Calculated properties

| Crystal | System | Method | Remark | Result |
|---|---|---|---|---|
| gaseous C2F5CH=CH2 | name: 3,3,4,4,4-pentafluoro-1-butene | PBE0-D3(BJ)//ωB97X-D3(BJ) | not checked against measurements; the ion is at best metastable | anion VDE (highly stretched anion) 2.16 eV |
| a-InGaZnO4 | O atom (bonded to 2 In and 2 Zn; 3.66 Å from the defect) at interstitial H (charge +1; as a hydroxyl; nearest metals Zn at 2.3 Å, Zn at 2.3 Å, Zn at 2.6 Å, Zn at 2.6 Å and In at 2.8 Å) | HSE06 on r2SCAN geometries | such values missed their lab check; a learned potential made the glass | oxygen-17 quadrupolar coupling C_Q 2.17 MHz |